First-principles data

* CH2CHC* → CHCHC* + H* on Mo(110): RPBE//rev-vdW-DF2 (remark: not checked against measurements) reaction energy (each species adsorbed separately) -0.39 eV